{"compound": "In2Al2NAs3", "space_group": "Amm2", "system": "+4.5% shear strain between [100] and [001]", "method": "r2SCAN", "remark": "doubtful: the average over energy may be far from the value at the Fermi level itself, and can even change the other way", "density of states within about 0.2 eV of the Fermi energy [states/eV per atom]": 0.104}
{"compound": "HgSn4Se5", "space_group": "R-3m", "method": "SCAN", "density of states within about 0.2 eV of the Fermi energy [states/eV per atom]": 0.110}